Computed values

## wurtzite gallium(III) nitride, nearest-neighbor Al_Ga–Fe_Ga pair, charge 0, spin 5/2, about C1 symmetry, nucleus: Ga with 4 N at 1.94 to 1.95 Å, 3.18 Å from the atom with the most spin, the higher in isotropic coupling's size of 2 such
DD-PBE0 on HSE06 geometries results
nuclear quadrupole coupling constant (NQCC) of gallium-69: -2.31 MHz
site spin magnetisation (Voronoi-cell integration): 0.010 electrons

## β-gallia, nearest-neighbor Fe_Ga–Mg_Ga pair, charge +1, spin 3/2, on the Ga site with 6 O at a mean 2.00 Å and the Ga site with 6 O at a mean 2.00 Å, about C1 symmetry, nucleus: Ga with 6 O at 1.92 to 2.12 Å, 3.09 Å from the atom with the most spin
DD-PBE0 on HSE06 geometries results
remark: the ground state is unsure
nuclear quadrupole coupling constant (NQCC) of gallium-69: 18.0 MHz
site spin magnetisation (Voronoi-cell integration): 0.003 electrons